DFT (r2SCAN) predicts that an O atom (bonded to 2 Ga and 1 Zn; 3.54 Å from the defect) at an O vacancy with one H 2.2 Å away (charge -1; as H on metal; the missing O was bonded to 2 Ga and 1 Zn; the metals nearest to the vacant site are Ga at 1.6 Å, Zn at 1.7 Å, Ga at 2.7 Å, Zn at 3.1 Å and Zn at 3.2 Å) in amorphous In-Ga-Zn-O (In:Ga:Zn = 1:1:2) (remark: not checked against measurements; a learned potential made the glass; metals trap two of the electrons, and in HSE06 such forms are almost never as stable as charge +1; includes a lasting rearrangement of the glass; without the cell's charged background, about 0.2 eV higher per unit of positive charge; with the core hole its sign may differ) has a ΔE_B(O 1s, initial state) with respect to the pristine-film O average of -0.07 eV and an initial-state contribution to the O 1s binding energy shift, referenced to the same atom with no defect present of 0.12 eV.
DFT (r2SCAN) predicts that an O atom (bonded to 4 In; 2.96 Å from the defect) at interstitial H (charge +1; as a hydroxyl; nearest metals In at 2.5 Å, In at 2.6 Å, In at 2.6 Å, In at 2.7 Å and Ga at 2.8 Å) in amorphous In-Ga-Zn-O (In:Ga:Zn = 4:1:1) (remark: not checked against measurements; a learned potential made the glass; without the cell's charged background, about 0.2 eV higher per unit of positive charge; with the core hole its sign may differ) has a ΔE_B(O 1s, initial state) with respect to the pristine-film O average of 0.12 eV and an initial-state contribution to the O 1s binding energy shift, referenced to the same atom with no defect present of -0.05 eV.
DFT (r2SCAN) gives an O atom (bonded to 3 In; 3.36 Å from the defect) at interstitial H (charge +1; as a hydroxyl; nearest metals Ga at 2.4 Å, Ga at 2.7 Å, In at 2.8 Å, In at 2.8 Å and In at 2.8 Å) in amorphous oxide of In and Ga in the atomic ratio 1:1 (remark: not checked against measurements; a learned potential made the glass; without the cell's charged background, about 0.2 eV higher per unit of positive charge; with the core hole its sign may differ) a ΔE_B(O 1s, initial state) with respect to the pristine-film O average of -0.13 eV and an initial-state contribution to the O 1s binding energy shift, referenced to the same atom with no defect present of 0.32 eV.
DFT (r2SCAN) gives an O atom (bonded to 3 Ga; 3.28 Å from the defect) at an O vacancy (charge +2; the missing O was bonded to 2 Ga and 1 Zn; nearest metals Zn at 1.5 Å, Ga at 2.1 Å, Ga at 2.9 Å, Zn at 3.1 Å and Ga at 3.3 Å) in amorphous oxide of Ga and Zn in the atomic ratio 1:1 (remark: not checked against measurements; a learned potential made the glass; includes a lasting rearrangement of the glass; without the cell's charged background, about 0.2 eV higher per unit of positive charge; with the core hole its sign may differ) a ΔE_B(O 1s, initial state) with respect to the pristine-film O average of 0.49 eV and an initial-state contribution to the O 1s binding energy shift, referenced to the same atom with no defect present of 0.20 eV.
DFT (r2SCAN) predicts that an O atom (bonded to 2 In and 1 Ga; 3.07 Å from the defect) at interstitial H (charge -1; as H on metal; nearest metals In at 1.8 Å, In at 2.0 Å, Zn at 2.4 Å, Zn at 2.7 Å and In at 3.2 Å) in amorphous In-Ga-Zn-O (In:Ga:Zn = 2:1:2) (remark: not checked against measurements; a learned potential made the glass; usually not the lowest form at this charge; without the cell's charged background, about 0.2 eV higher per unit of positive charge; with the core hole its sign may differ) has a ΔE_B(O 1s, initial state) with respect to the pristine-film O average of -0.20 eV and an initial-state contribution to the O 1s binding energy shift, referenced to the same atom with no defect present of -0.04 eV.
DFT (r2SCAN) predicts that an O atom (bonded to 1 In and 2 Ga; 2.75 Å from the defect) at an O vacancy holding one H (charge +1; as H on metal; the missing O was bonded to 3 Ga; nearest metals Ga at 1.7 Å, Ga at 1.9 Å, Ga at 2.2 Å, In at 3.2 Å and Ga at 3.7 Å) in amorphous In-Ga oxide (In:Ga = 1:2) (remark: not checked against measurements; a learned potential made the glass; includes a lasting rearrangement of the glass; without the cell's charged background, about 0.2 eV higher per unit of positive charge; with the core hole its sign may differ) has a ΔE_B(O 1s, initial state) with respect to the pristine-film O average of -0.37 eV and an initial-state contribution to the O 1s binding energy shift, referenced to the same atom with no defect present of -0.33 eV.
DFT (r2SCAN) predicts that an O atom (bonded to 3 Ga; 2.64 Å from the defect) at an O vacancy holding one H (charge +1; as H on metal; the missing O was bonded to 1 Ga and 2 Zn; nearest metals Ga at 1.7 Å, Zn at 1.9 Å, Zn at 3.3 Å, Zn at 3.3 Å and Ga at 3.3 Å) in amorphous Ga-Zn oxide (Ga:Zn = 1:2) (remark: not checked against measurements; a learned potential made the glass; without the cell's charged background, about 0.2 eV higher per unit of positive charge; with the core hole its sign may differ) has a ΔE_B(O 1s, initial state) with respect to the pristine-film O average of 0.75 eV and an initial-state contribution to the O 1s binding energy shift, referenced to the same atom with no defect present of 0.08 eV.
DFT (r2SCAN) gives an O atom (bonded to 3 In and 1 Ga; 3.12 Å from the defect) at an O vacancy holding one H (charge -1; as H on metal; the missing O was bonded to 1 In, 1 Ga and 1 Zn; nearest metals In at 1.8 Å, Zn at 2.1 Å, Ga at 2.3 Å, In at 3.2 Å and In at 3.3 Å) in amorphous In-Ga-Zn-O (In:Ga:Zn = 2:3:1) (remark: not checked against measurements; a learned potential made the glass; it may ionize in a larger cell; metals trap two of the electrons, and in HSE06 such forms are almost never as stable as charge +1; includes a lasting rearrangement of the glass; without the cell's charged background, about 0.2 eV higher per unit of positive charge; with the core hole its sign may differ) a ΔE_B(O 1s, initial state) with respect to the pristine-film O average of 0.83 eV and an initial-state contribution to the O 1s binding energy shift, referenced to the same atom with no defect present of -0.15 eV.